Simulation summary

r2SCAN+D3(BJ) run on PtSSe (P-3m1), sheet, 1 layer (remark: doubtful) finished: electron affinity = 4.86 eV
GGA-PBEsol run on SrNiSiN (P4/nmm), (100) surface, film 3.7 angstroms in thickness finished: density of states within about 0.2 eV of the Fermi level = 0.361 states/eV per atom
MS-PBEl run on spinel Ni2GeO4, substitutional Au on the Ge site, substituted fraction x = 1/4 (remark: doubtful) finished: net spin moment of the cell = 13 μB, largest spin moment on one atom = 1.558 μB
HSE06 hybrid DFT run on In4Ga3P7 (R3m), Ge substituting for P (site 7 of 7), 1 in 21 finished: substitution energy = 1.84 eV
N12 run on Pb4Sn4S4TeSe3 (Cm) (remark: doubtful: the gap is so narrow that the bands may be inverted) finished: mean electron effective mass = 0.13 m_e
TPSSh run on orthorhombic CaGe2O5, substitutional vanadium on the Ge site (6-fold site), substituted fraction x = 1/8 (remark: doubtful) finished: calculated widest gap near the Fermi level = 2.417 eV
HSE06 hybrid DFT run on Pt-Ag compound Pt5Ag6, film, in (100) orientation,, roughly 9 Å in thickness, a {211} face of the cubic parent, outermost platinum substituted with nickel (remark: doubtful) finished: work function = 4.35 eV
MS-B86bl run on ZrFeOs2B2 (Cmmm) finished: volume = 12.2 Å³/atom
HSE06 hybrid DFT run on Y-Ru-Co-Ga compound YRuCo2Ga4 (R-3m) finished: density of states within about 0.4 eV of the Fermi level = 0.336 states/eV per atom
GGA-PBEsol run on half-Heusler NaCdAs finished: bulk modulus = 45 GPa
DFT-LDA run on Rh2Ir5Pt (C222) finished: density of states within about 0.4 eV of the Fermi level = 1.104 states/eV per atom
rMS-RPBEl run on VWAsP (Pmn21), (010) surface, 11.4 Å film (remark: doubtful: it includes the strain energy of another functional's geometry) finished: surface energy = 2.01 J/m2